[LDA+SOC] Cd₃SSeTe (space group #156): calculated energy gap = 0.00 eV
[PBE] NiCoLa₂Te₆ (space group #148): atomic volume = 26.4 Å³ per atom
[PBE] AlGa₃InSb₅ (space group #160), -1% equibiaxial strain in (0001): atomic volume = 30.9 Å³ per atom
[r2SCAN] zinc pyroarsenate (Zn₂As₂O₇) (space group #12), under uniaxial strain of -1% in the [010] direction: d_max from O to its first coordination shell = 1.718 angstrom, mean transverse strain ε_trans = 0.357 %
[PBEsol] Zr₂PbBaO₆ (space group #25), +1% axial strain along [001] at fixed cross-section: calculated direct band gap = 3.372 eV
[PBEsol] SnSi₅C₆ (space group #6): a = 5.481 angstrom, lattice parameter b = 3.159 angstrom, c = 7.753 angstrom, density = 4.098 g cm⁻³, average distance from each atom to its closest neighbor = 1.898 angstrom, β (conventional cell) = 90.03 degrees
[SevenNet-l3i5 (machine-learned potential)] ordered Hf₀.₄Zr₀.₆O₂ (space group #166), +1% equibiaxial strain in (0001): total energy per atom referenced to zero strain = 1.883 meV/atom, mean biaxial stress (tension positive) = 2.669 GPa
[PBEsol] PbSnGe₂ (space group #115): atomic volume = 30.0 Å³ per atom
[PBEsol] ordered MoSe₀.₂₅Te₁.₇₅ (space group #156): hole eff. mass (directional harmonic avg.) = 1.560 m_0
[r2SCAN] ordered Sb₂Se₁.₅Te₁.₅, 2D slab, +1.5% in-plane biaxial strain: total energy per atom referenced to zero strain = 2.922 meV/atom, average in-plane stress (tensile positive) = 1.011 N/m
[r2SCAN] Cr₅La₃SiO₁₄ (space group #143): magnetic moment = 0.65 Bohr magnetons per atom
[PET-OMAD-S (machine-learned potential)] In₄NPAs₂ (space group #6) (remark: without LO-TO splitting): highest phonon wavenumber at q = 0 (without LO–TO splitting) = 476 cm-1